r2SCAN with semicore states run on a-In–Ga–Zn–O with cation ratio In:Ga:Zn = 1:3:6, Ga atom (bonded to 4 O at 1.82 to 1.89 Å) (the higher in coupling of 2 such), defect-free quenched configuration #7 (remark: such values missed their lab check; a learned potential made the glass) finished: ⁷¹Ga QCC (C_Q) = 18.5 MHz
r2SCAN run on amorphous In-Ga-Zn oxide (In:Ga:Zn = 2:3:1), Ga atom (with a share of the trapped electrons; neighbours O at 1.87, 1.87 and 1.88 Å; nearest metal Ga at 2.44 Å; 1.56 Å from the defect) at an O vacancy (charge 0; the missing O was bonded to 2 Ga and 1 Zn; nearest metals Ga at 1.6 Å, Ga at 1.7 Å, Zn at 2.7 Å, Ga at 3.4 Å and Zn at 3.5 Å) (remark: such values missed their lab check; a learned potential made the glass) finished: ⁷¹Ga QCC (C_Q) = -18.8 MHz, EFG tensor asymmetry = 0.58
HSE06 on r2SCAN geometries run on amorphous Ga-Zn oxide (Ga:Zn = 2:1), Ga atom (bonded to 5 O; to 4 O without the defect; 3.75 Å from the defect) at an O vacancy (charge +2; the missing O was bonded to 2 Ga and 1 Zn; nearest metals Ga at 1.9 Å, Ga at 2.0 Å, Zn at 2.0 Å, Zn at 3.2 Å and Ga at 3.3 Å) (remark: such values missed their lab check; a learned potential made the glass; includes a lasting rearrangement of the glass; the sign means little, as η is near 1) finished: ⁷¹Ga QCC (C_Q) = -14.2 MHz
r2SCAN with semicore states run on amorphous In-Ga-O with In:Ga = 1:2, Ga atom (bonded to 5 O at 1.87 to 2.09 Å), defect-free quenched configuration #5 (remark: such values missed their lab check; a learned potential made the glass) finished: ⁷¹Ga QCC (C_Q) = 16.1 MHz
LAK on r2SCAN geometries run on a-In–Ga–Zn–O with cation ratio In:Ga:Zn = 1:4:1, Ga atom (bonded to 5 O at 1.87 to 2.09 Å), defect-free quenched configuration #8 (remark: such values missed their lab check; a learned potential made the glass) finished: ⁷¹Ga QCC (C_Q) = -11.4 MHz
HSE06 on r2SCAN geometries run on Ga2O3 (amorphous), Ga atom (bonded to 4 O; 3.29 Å from the defect) at an O vacancy with one H 2.6 Å away (charge -1; as H on metal; the missing O was bonded to 4 Ga; the metals nearest to the vacant site are Ga at 1.5 Å, Ga at 1.8 Å, Ga at 2.3 Å, Ga at 2.3 Å and Ga at 3.3 Å) (remark: such values missed their lab check; a learned potential made the glass; metals trap two of the electrons; the sign means little, as η is near 1) finished: ⁷¹Ga QCC (C_Q) = -24.3 MHz
HSE06 on r2SCAN geometries run on amorphous In-Ga oxide (In:Ga = 1:5), Ga atom (bonded to 4 O; 2.66 Å from the defect) at an O vacancy (charge +2; the missing O was bonded to 1 In and 2 Ga; nearest metals In at 1.9 Å, Ga at 2.0 Å, Ga at 2.6 Å, Ga at 2.7 Å and In at 3.3 Å) (remark: such values missed their lab check; a learned potential made the glass; includes a lasting rearrangement of the glass) finished: ⁷¹Ga QCC (C_Q) = 12.1 MHz
r2SCAN run on amorphous In-Ga oxide (In:Ga = 1:1), Ga atom (bonded to 5 O; 2.35 Å from the defect) at interstitial H (charge -1; as a hydroxyl; nearest metals Ga at 2.3 Å, Ga at 2.5 Å, In at 2.6 Å, Ga at 2.6 Å and In at 2.9 Å) (remark: such values missed their lab check; a learned potential made the glass; metals trap two of the electrons, and in HSE06 such forms are almost never as stable as charge +1; includes a lasting rearrangement of the glass) finished: ⁷¹Ga QCC (C_Q) = 9.6 MHz, EFG tensor asymmetry = 0.63
HSE06 on r2SCAN geometries run on amorphous In-Ga-Zn oxide (In:Ga:Zn = 10:1:1), Ga atom (with a share of the trapped electrons; neighbours O at 1.84, 1.88 and 1.94 Å; nearest metal In at 2.90 Å; 1.72 Å from the defect) at an O vacancy (charge 0; the missing O was bonded to 3 In and 1 Ga; nearest metals Ga at 1.7 Å, In at 1.9 Å, In at 2.4 Å, In at 2.9 Å and In at 3.5 Å) (remark: such values missed their lab check; a learned potential made the glass) finished: ⁷¹Ga QCC (C_Q) = 12.9 MHz, EFG tensor asymmetry = 0.43
LAK on r2SCAN geometries run on amorphous In-Ga-Zn oxide (In:Ga:Zn = 1:2:1), Ga atom (bonded to 5 O at 1.88 to 2.01 Å), defect-free, quenched sample 5 (remark: such values missed their lab check; a learned potential made the glass) finished: ⁷¹Ga QCC (C_Q) = 20.1 MHz
HSE06 on r2SCAN geometries run on amorphous Ga-Zn-O with Ga:Zn = 5:1, Ga atom (bonded to 4 O; 3.54 Å from the defect) at interstitial H (charge -1; as H on metal; nearest metals Ga at 1.6 Å, Zn at 2.2 Å, Zn at 2.8 Å, Ga at 2.9 Å and Ga at 3.0 Å) (remark: such values missed their lab check; a learned potential made the glass; usually not the lowest form at this charge; the sign means little, as η is near 1) finished: ⁷¹Ga QCC (C_Q) = 18.6 MHz
HSE06 on r2SCAN geometries run on a-In–Ga–Zn–O with cation ratio In:Ga:Zn = 1:3:2, Ga atom (neighbours O at 1.82, 1.86 and 1.90 Å; H at 1.60 Å; nearest metal In at 2.97 Å; 1.6 Å from the defect) at an O vacancy holding one H (charge -1; as H on metal; the missing O was bonded to 2 In, 1 Ga and 1 Zn; nearest metals Ga at 2.1 Å, In at 2.2 Å, Zn at 2.2 Å, In at 2.4 Å and Zn at 3.2 Å) (remark: such values missed their lab check; a learned potential made the glass; it may ionize in a larger cell; metals trap two of the electrons, and in HSE06 such forms are almost never as stable as charge +1) finished: ⁷¹Ga QCC (C_Q) = -18.4 MHz, EFG tensor asymmetry = 0.52
LAK on r2SCAN geometries run on amorphous Ga-Zn oxide (Ga:Zn = 1:1), Ga atom (bonded to 4 O; 3.75 Å from the defect) at an O vacancy (charge +2; the missing O was bonded to 4 Zn; nearest metals Zn at 2.3 Å, Zn at 2.5 Å, Zn at 2.7 Å, Zn at 2.7 Å and Ga at 3.3 Å) (remark: such values missed their lab check; a learned potential made the glass) finished: ⁷¹Ga QCC (C_Q) = 20.7 MHz
HSE06 on r2SCAN geometries run on amorphous In-Ga oxide (In:Ga = 3:1), Ga atom (bonded to 4 O; 3.41 Å from the defect) at an O vacancy holding one H (charge +1; as H on metal; the missing O was bonded to 3 In and 1 Ga; nearest metals Ga at 1.8 Å, In at 2.2 Å, In at 2.3 Å, In at 2.8 Å and Ga at 3.4 Å) (remark: such values missed their lab check; a learned potential made the glass) finished: ⁷¹Ga QCC (C_Q) = -13.1 MHz
HSE06 on r2SCAN geometries run on InGaZnO4 (amorphous), Ga atom (bonded to 5 O; 3.01 Å from the defect) at an O vacancy with one H 2.3 Å away (charge -1; as H on metal; the missing O was bonded to 1 In and 2 Ga; the metals nearest to the vacant site are Ga at 1.5 Å, Zn at 1.6 Å, Zn at 2.3 Å, Ga at 2.5 Å and Ga at 3.0 Å) (remark: such values missed their lab check; a learned potential made the glass; metals trap two of the electrons, and in HSE06 such forms are almost never as stable as charge +1) finished: ⁷¹Ga QCC (C_Q) = 14.4 MHz
LAK on r2SCAN geometries run on a-In–Ga–Zn–O with cation ratio In:Ga:Zn = 3:2:1, Ga atom (bonded to 5 O; 3.79 Å from the defect) at an O vacancy (charge +2; the missing O was bonded to 4 In; nearest metals In at 2.2 Å, In at 2.4 Å, In at 2.5 Å, In at 2.5 Å and In at 3.0 Å) (remark: such values missed their lab check; a learned potential made the glass) finished: ⁷¹Ga QCC (C_Q) = -16.0 MHz